Computed values

crystal & symmetry & functional & result \\
\hline
Na2Yb2B2TeO10 & P21/c & DFT (r2SCAN) & mean Bader basin volume (Na) 8.6 Å³; mean Bader basin volume (Yb) 12.2 Å³; mean Bader basin volume (B) 1.5 Å³; mean Bader basin volume (Te) 8.5 Å³; mean Bader basin volume (O) 14.7 Å³ \\
CoIr3 & C2/m & DFT (r2SCAN) & mean Bader basin volume (Co) 9.7 Å³; mean Bader basin volume (Ir) 14.8 Å³ \\
Au3InGe & P21/m & DFT (r2SCAN) & mean Bader basin volume (Au) 21.8 Å³; mean Bader basin volume (In) 19.4 Å³; mean Bader basin volume (Ge) 16.9 Å³ \\
SnHf$_3$O$_8$ & P2, #3 & DFT (r2SCAN) & mean Bader basin volume (Hf) 10.0 Å³; mean Bader basin volume (Sn) 9.9 Å³; mean Bader basin volume (O) 13.2 Å³ \\
MgPd7Sb2As2 & I4/mmm & DFT (r2SCAN) & mean Bader basin volume (Mg) 5.4 Å³; mean Bader basin volume (Pd) 19.0 Å³; mean Bader basin volume (Sb) 24.6 Å³; mean Bader basin volume (As) 20.6 Å³ \\
Mn$_2$Ca$_{11}$N$_{10}$ & Cm, #8 & DFT (r2SCAN) & mean Bader basin volume (Ca) 14.1 Å³; mean Bader basin volume (Mn) 17.2 Å³; mean Bader basin volume (N) 21.4 Å³ \\
TiIrCuZn & I-4m2 & DFT (r2SCAN) & mean Bader basin volume (Ti) 9.3 Å³; mean Bader basin volume (Ir) 21.0 Å³; mean Bader basin volume (Cu) 12.5 Å³; mean Bader basin volume (Zn) 11.8 Å³ \\
InZn$_2$ & P6$_3$/mmc, #194 & DFT (r2SCAN) & mean Bader basin volume (Zn) 16.2 Å³; mean Bader basin volume (In) 22.9 Å³ \\
ordered Ba$_{0.5}$Ca$_{0.5}$Te & Pmmn, #59 & r2SCAN+rVV10 & mean Bader basin volume (Ba) 28.6 Å³; mean Bader basin volume (Ca) 15.7 Å³; mean Bader basin volume (Te) 53.1 Å³ \\
GaIrZr$_2$ & P2$_1$/m, #11 & DFT (r2SCAN) & mean Bader basin volume (Zr) 14.5 Å³; mean Bader basin volume (Ir) 27.0 Å³; mean Bader basin volume (Ga) 20.4 Å³ \\
Bi$_3$TeCl$_7$ & P3m1, #156 & r2SCAN+rVV10 & mean Bader basin volume (Bi) 22.0 Å³; mean Bader basin volume (Te) 42.7 Å³; mean Bader basin volume (Cl) 34.2 Å³ \\
Y3Ru8B6 & Fmmm & DFT (r2SCAN) & mean Bader basin volume (Y) 14.3 Å³; mean Bader basin volume (Ru) 16.5 Å³; mean Bader basin volume (B) 8.8 Å³ \\
KCsSiO$_3$ & P$\bar{1}$, #2 & DFT (r2SCAN) & mean Bader basin volume (Cs) 34.1 Å³; mean Bader basin volume (K) 19.9 Å³; mean Bader basin volume (Si) 3.1 Å³; mean Bader basin volume (O) 18.5 Å³ \\
AuAg$_4$Ca$_5$ & P4/mmm, #123 & DFT (r2SCAN) & mean Bader basin volume (Ca) 14.8 Å³; mean Bader basin volume (Ag) 34.5 Å³; mean Bader basin volume (Au) 34.8 Å³ \\
Al$_2$Ca$_3$N$_4$ & P2$_1$2$_1$2$_1$, #19 & DFT (r2SCAN) & mean Bader basin volume (Ca) 12.9 Å³; mean Bader basin volume (Al) 3.9 Å³; mean Bader basin volume (N) 19.1 Å³ \\
La2CuAl7 & P-4m2 & DFT (r2SCAN) & mean Bader basin volume (La) 23.5 Å³; mean Bader basin volume (Cu) 21.1 Å³; mean Bader basin volume (Al) 19.6 Å³ \\
Sc2CoPtGa4 & Amm2 & DFT (r2SCAN) & mean Bader basin volume (Sc) 11.3 Å³; mean Bader basin volume (Co) 16.2 Å³; mean Bader basin volume (Pt) 23.8 Å³; mean Bader basin volume (Ga) 16.7 Å³ \\
NbCrBa$_2$S$_6$ & C2/m, #12 & DFT (r2SCAN) & mean Bader basin volume (Ba) 26.1 Å³; mean Bader basin volume (Cr) 9.4 Å³; mean Bader basin volume (Nb) 11.7 Å³; mean Bader basin volume (S) 26.2 Å³ \\
ZrUSr$_2$O$_6$ & P2$_1$/c, #14 & r2SCAN+U & mean Bader basin volume (Sr) 16.8 Å³; mean Bader basin volume (U) 16.7 Å³; mean Bader basin volume (Zr) 10.1 Å³; mean Bader basin volume (O) 14.9 Å³ \\
ScNbP$_2$O$_{12}$S & Cc, #9 & DFT (r2SCAN) & mean Bader basin volume (Sc) 8.2 Å³; mean Bader basin volume (Nb) 9.1 Å³; mean Bader basin volume (P) 2.8 Å³; mean Bader basin volume (S) 3.4 Å³; mean Bader basin volume (O) 16.6 Å³ \\
Pd$_2$BaAs & I4$_1$/amd, #141 & r2SCAN+rVV10 & mean Bader basin volume (Ba) 30.0 Å³; mean Bader basin volume (Pd) 25.7 Å³; mean Bader basin volume (As) 26.5 Å³ \\
Sn$_2$Al$_2$La$_3$ & Immm, #71 & DFT (r2SCAN) & mean Bader basin volume (La) 27.0 Å³; mean Bader basin volume (Al) 21.4 Å³; mean Bader basin volume (Sn) 40.5 Å³ \\
Ti$_8$CN$_4$ & P$\bar{4}$m2, #115 & DFT (r2SCAN) & mean Bader basin volume (Ti) 11.5 Å³; mean Bader basin volume (C) 13.4 Å³; mean Bader basin volume (N) 11.6 Å³ \\
Cr$_2$Cs$_3$I$_9$ & R$\bar{3}$c, #167 & r2SCAN+U+rVV10 & mean Bader basin volume (Cs) 39.5 Å³; mean Bader basin volume (Cr) 11.7 Å³; mean Bader basin volume (I) 46.7 Å³ \\